First-principles data

rev-vdW-DF2 run on the reaction RhCl(CO)2* + Si* → Rh(CO)2* + SiCl* on Si-terminated MnP-type RhSi(011) (axes b < a < c) precovered with 12.6 Si per nm², 1.58 nm² cell (remark: the search may have missed a lower arrangement of the layer) finished: transition-state Rh–Cl bond length for the bond being broken = 2.85 Å, r(Cl···Si) of the newly forming bond in the transition structure = 2.35 Å, modulus of the imaginary harmonic frequency of the transition structure on a rigid slab = 94 1/cm, Bader charge on the adsorbate in the transition state (net) = -0.64 e, ZPE correction to the forward barrier = -0.01 eV